Simulation summary

Crystal	System	Functional	Mn solute magnetic moment [μ_B]
Mn at the Σ5 (310)[001] symmetric tilt grain boundary in fcc Cu	substituting for Cu, 2.47 solute atoms per nm²	LDA	3.76